[MACE-MPA-0 (machine-learned potential)] ZnCd4S4Te (I-4): volume = 26.6 Å³ per atom
[GGA-PBEsol] BaSrIrNiO6 (F-43m, No. 216): shear modulus (Hill average) = 71.50 GPa, Young's modulus (Hill average) = 185.9 GPa, highest zone-centre vibration of the computed cell = 712.9 cm⁻¹, largest spin moment on one atom = 1.694 μB, Poisson's ratio (Hill average) = 0.300, longitudinal speed of sound in a polycrystal = 5.681 km/s
[r2SCAN meta-GGA] Zr2PdAg3In2 (P-4m2, No. 115): resistivity at 300 K = 25.9 μΩ cm
[MN15-L] Hf3VSi4 (Pmmm, No. 47): density of states within about 0.2 eV of the Fermi level = 0.492 states/eV per atom
[GGA-PBEsol] Pb2CdTeO6 (Fm-3m, No. 225): volume = 14.0 Å³ per atom
[r2SCAN meta-GGA] Ca2Au3Si (R-3m, No. 166): density of states within about 0.2 eV of the Fermi level = 0.341 states/eV per atom
[TM] MgScRh4 (F-43m, No. 216): volume = 16.0 Å³ per atom
[optB88-vdW] chalcopyrite CdGeP2, -1% uniaxial strain parallel to [001]: energy relative to the unstrained cell = 0.371 meV/atom, uniaxial stress, positive in tension = -0.498 GPa
[rVV10] ZrMoSe2Te2 (P2/m, No. 10): lowest optical phonon at the zone centre (negative if imaginary) = 67.70 cm⁻¹
[HSE06 hybrid DFT] Fe2Co (Fd-3m, No. 227) (remark: doubtful): energy of formation = 0.11 eV per atom
[r2SCAN meta-GGA] LiYPtSi (F-43m, No. 216) (remark: without LO-TO splitting): top optical phonon = 344 cm⁻¹
[GW (G₀W₀@PBE)] seifertite (SiO2) (Pbcn): computed band gap = 8.28 eV [experiment: SiO2 (phase not stated): band gap = 9.0 eV (300 K)]
[WC] SrPdCuGe2 (I-4m2, No. 119): density of states within about 0.2 eV of the Fermi level = 0.483 states/eV per atom
[GGA-PBEsol] CaIrSn (P4/nmm, No. 129), at 4.5 GPa: density of states within about 0.2 eV of the Fermi level = 0.470 states/eV per atom
[PET-OMat-S+D3(BJ) (machine-learned potential)] B2Cl3I3 (Pm, No. 6): volume = 33.7 Å³ per atom
[PET-OMAD-S (machine-learned potential)] Al3GaP2As2 (Amm2, No. 38), +1.6% uniaxial strain parallel to [100]: energy relative to the unstrained cell = 1.776 meV/atom, uniaxial stress, positive in tension = 1.636 GPa
[GGA-PBEsol] Ga5AlP4Sb2 (Pmm2): bulk modulus = 72 GPa
[r2SCAN meta-GGA] TiNb7 (P4/mmm): computed band gap = 0.00 eV [experiment: Nb0.875Ti0.125 (alloy, Im-3m): band gap = 0 eV (a metal, no gap)]
[GGA-PBEsol] La4Ag3Zn (P4/mmm, No. 123), at 4 GPa: volume = 24.5 Å³ per atom
[GGA-PBEsol] TiZn2Sn (P4/mmm, No. 123): resistivity times mean free path, ρλ (mean over directions) = 15.47 10⁻¹⁶ Ω m², resistivity times mean free path, ρλ (in the basal plane) = 15.32 10⁻¹⁶ Ω m², resistivity times mean free path, ρλ (along c) = 15.79 10⁻¹⁶ Ω m², Poisson's ratio (Hill average) = 0.252, longitudinal speed of sound in a polycrystal = 5.029 km/s, transverse speed of sound in a polycrystal = 2.895 km/s
[HISS] Mg2V3O8 (P6_3mc, No. 186) (remark: doubtful: the cells may differ in a second way, such as a distortion that only some of them made, so their differences needn't come from the stated change): volume = 10.4 Å³ per atom
[RPA@r²SCAN] NiCu2Al (P4/mmm, No. 123): energy of formation = -0.26 eV per atom
[r2SCAN meta-GGA] Zn4InGaO7 (P6_3/mmc, No. 194), (0001)-plane biaxial strain: -2.4%: lattice constant a = 3.200 Å, lattice constant c = 33.52 Å, density = 6.233 g/cm³, mean distance to the nearest neighbour = 1.960 Å, shortest distance from Zn to its first shell of neighbours = 1.958 Å, longest distance from Zn to its first shell of neighbours = 1.967 Å [experiment: unstrained Zn4InGaO7 ((1,4)-type, P63/mmc): a = 3.284, c = 32.89 Å]
[PET-MAD-S 1.6+D3(BJ) (machine-learned potential)] ZrSn3S7Se (P3m1, No. 156): energy of formation = -0.90 eV per atom